When O_Se point defect in suspended monolayer 2H-WSe$_{2}$ is calculated with hybrid DFT (HSE06) (remark: a lower bound, as the guest's own compounds aren't counted; not checked against measurements), the formation energy in charge state 0, W-rich conditions, with O in equilibrium with O$_{2}$ gas is -2.33 eV and the formation energy in charge state 0, Se-rich conditions, with O in equilibrium with O$_{2}$ gas is -1.36 eV.